Simulation summary

## NiClI, sheet
DFT (PBEsol) results
remark: doubtful
conduction band minimum below the vacuum level: 5.91 eV

## TiBr2, 2D slab, uniaxial ε = -1.2% along the shortest lattice translation
r²SCAN+rVV10 results
conduction band minimum below the vacuum level: 4.23 eV

## Hf2Se3S, 2D slab
DFT (PBE) results
conduction band minimum below the vacuum level: 5.01 eV

## In5GaSe6, sheet, +0.75% biaxial strain in its plane
PBE0@PBE results
conduction band minimum below the vacuum level: 3.95 eV

## InSe, sheet, +4.8% biaxial strain in its plane
DFT (PBE) results
conduction band minimum below the vacuum level: 5.05 eV

## HfSe2, sheet
LAK results
conduction band minimum below the vacuum level: 4.77 eV

## ZrSeTe, 2D slab
DFT (PBE) results
conduction band minimum below the vacuum level: 5.31 eV

## GaAlTe2, sheet, -1.6% biaxial strain in its plane
PBE+D3(BJ) results
remark: doubtful
conduction band minimum below the vacuum level: 3.48 eV